First-principles data

compound, space group, method, c44 [GPa], Poisson's ratio (Voigt–Reuss–Hill average), longitudinal wave speed cL in a polycrystal [km s⁻¹], vt (polycrystal) [km s⁻¹], θD^el [K]
GeNbPd, P6̄2m, MACE-MPA-0 (machine-learned potential), 105.9, 0.340, 5.336, 2.629, 349.0